Computed values

one-shot HSE06 on r2SCAN+rVV10 orbitals and geometries run on substrate-free HfO2 film 5 cation layers thick, cut parallel to the (-111) plane of the monoclinic P21/c crystal, 44 Å² surface cell, 6 H2O added to each of the top and bottom faces (remark: the same calculation in r2SCAN+rVV10 missed its lab check) finished: surface energy (mean of both faces, relative to the crystal and free H2O at 0 K) = -0.69 J/m2, energy change from the bare film (per H2O taken up, negative if favorable) = -0.824 eV
PBEsol on r2SCAN+rVV10 geometries run on substrate-free ZrO2 film 8 cation layers thick, cut parallel to the (011) plane of the monoclinic P21/c crystal, 38 Å² surface cell, 1 NH3 added to each of the top and bottom faces (remark: not checked against measurements) finished: surface energy (mean of both faces, relative to the crystal and free NH3 at 0 K) = 0.86 J/m2, energy relative to the bulk monoclinic (P21/c) phase and free NH3 at 0 K = 255.8 meV per cation, energy change from the bare film (per NH3 taken up, negative if favorable) = -1.482 eV
LDA on r2SCAN+rVV10 geometries run on free-standing (001) slab of polar orthorhombic (Pca21) Hf0.5Zr0.5O2 with 3 cation layers, polar c axis, layer-by-layer Hf/Zr ordering, coverage of 2 H2O on each face with 1 H⁺ relocated from the positive to the negative face, both per 26 Å² (remark: not checked against measurements) finished: surface energy (mean of both faces, relative to the crystal and free H2O at 0 K) = -0.61 J/m2, energy relative to the bulk monoclinic (P21/c) phase and free H2O at 0 K = -292.4 meV per cation, energy of the crystal that it was cut from relative to the bulk monoclinic (P21/c) phase = 43.9 meV per cation, energy change from the bare film (per cell, taking up H2O, negative if favorable) = -10.020 eV